DFT-r2SCAN gives inverse Heusler Mn2CoSi [F-43m, no. 216] (remark: doubtful) a calculated band gap of 0.00 eV.

DFT-r2SCAN predicts that ScHfAu4 [P4/mmm, no. 123] has a calculated band gap of 0.00 eV.

DFT-HSE06 gives the (11-20) facet of OsTlO3 [R-3, no. 148] (5.4 Å slab) a calculated band gap of 0.46 eV.

DFT-HSE06 predicts that bismuth vanadate [C2, no. 5] has a calculated band gap of 4.27 eV.